First-principles data

Calculations on SrMnSbF [P4/nmm] (+1.5% uniaxial strain along [001]) with DFT (PBEsol) yield an avg. transverse strain ε_T of -0.487 %.
Calculations on an ultrathin sheet of TiNiCdTe4 with WC (remark: doubtful) yield a work function of 4.66 eV.
With B3LYP, we obtain for NaCl-type BaS (+2% axial strain along [110] at fixed cross-section) a calculated direct band gap of 3.782 eV. Experimentally, unstrained BaS (NaCl structure, Fm-3m) has a smallest direct gap of 3.94 eV (2 K, at X).
Calculations on Cd2Zn3MgO6 [Cm] ((100) in-plane biaxial strain of -1%) with DFT (PBE) yield a V/N of 13.6 Å³/atom.
With rSCAN, we obtain for scheelite CeGeO4 (remark: doubtful: it includes the strain energy of another functional's geometry) a ΔE_f of -2.78 eV/atom.
Calculations on Ta5NbC6 [P-6] with DFT (PBE) yield a V/N of 12.3 Å³/atom.
Calculations on Mg2InVO6 [Cc] with PET-OMat-S (machine-learned potential) yield a V/N of 12.4 Å³/atom.
Calculations on a sheet of AlSe with DFT (PBEsol) yield an ionization potential (IP) of 5.90 eV.